Calculations on Sn substituting for Al (Sn_{Al}) (site 1 of 2) in Al4Ga3P7 [Imm2] (1 in 8) with DFT (r2SCAN) yield a lattice parameter a of 3.905 angstrom, a unit cell dimension b of 27.21 angstrom, a unit-cell parameter c of 5.482 angstrom, an average distance from the impurity site to the 4 nearest atoms of 2.566 angstrom and a relative change in volume per atom of 1.839 %.
With DFT (PBEsol), we obtain for BiNiLa [F-43m] a lattice parameter a of 6.627 angstrom, a crystallographic density Dx of 9.280 g/cm^3, a mean nearest-neighbour distance of 2.869 angstrom and a La–neighbour distance averaged over the 4 closest atoms of 2.869 angstrom.
Calculations on the (100) facet of Rh2Ti2Y [I4/mmm] (6.3 Å film) with DFT (PBEsol) yield a calculated bandgap energy of 0.00 eV.
Calculations on Sn2Au2Ba [P4/nmm] with vdW-DF3-opt2 (remark: doubtful) yield a N(E) within ~0.2 eV of EF of 0.485 states/eV per atom.
Calculations on a thin (001)-oriented layer of HfIn2O5 (about 11 Å thick (on the ordered crystal's own axes), with V for the outermost In) with TASK yield an ionization energy of 3.99 eV.
With hybrid DFT (HSE06), we obtain for Mg2TiAu3 [P4/mmm] a N(E) within ~0.2 eV of EF of 0.356 states/eV per atom, a spin polarisation near the Fermi level of 3.78 % and a max. atomic spin moment ms of 1.016 μ_B.
In the lab, Pt3Mn (Pm-3m) shows a = 3.89 Å (Cu3Au type, X-ray diffraction). Calculations on Cu3Au-type Pt3Mn with DFT (PBEsol) yield a lattice parameter a of 3.872 angstrom.
With HISS, we obtain for a (001) film of AuCuIn (about 14 Å thick (on the ordered crystal's own axes), with Al for the outermost In) (remark: doubtful) a workfunction of 4.54 eV.
With DFT (r2SCAN), we obtain for Mg2NbN3 [C2/c] an elastic Debye temperature θD of 620.4 K.
With HSE12s, we obtain for the (101) facet of CoRh [I41/amd] (13.0 Å film) a total magnetic moment per atom of 1.66 μB per atom.
Calculations on the (110) facet of SnCaSr [F-43m] (13.6 Å film) with TASK yield a calculated bandgap energy of 1.08 eV.
With hybrid DFT (HSE06), we obtain for the (110) surface of Sc8RuCu2 [C2/m] (13.4 Å film) a N(E) within ~0.2 eV of EF of 0.573 states/eV per atom.
With r2SCAN-L, we obtain for Co substituting for Pd in Ti6PdIn [Pm-3] (1 in 4) (remark: doubtful: it includes the strain energy of another functional's geometry) a ΔE_sub of 0.98 eV.
Calculations on a neutral S vacancy (V_{S}) (next to 2 Cd, 1 Hg and 1 Mg) in HgCd3Mg2S6 [Cm] (36-atom cell, from the pure elements) with hybrid DFT (HSE06) yield an E_f of 2.45 eV.
Calculations on Al substituting for Ge (Al_{Ge}) (site 1 of 2) in LaGe2TaO8 [I-4] (1 in 4) with hybrid DFT (HSE06) yield a calculated widest band gap in the vicinity of the Fermi level of 3.810 eV, a calculated HOMO-LUMO gap of 0.269 eV, a cell spin magnetic moment of 1 μ_B and a max. atomic spin moment ms of 0.295 μ_B.
With AM05, we obtain for P substituting for C (P_{C}) (6-fold site) in CsC [Pnma] (1 in 16) a cell spin magnetic moment of 1 μ_B and a max. atomic spin moment ms of 0.360 μ_B.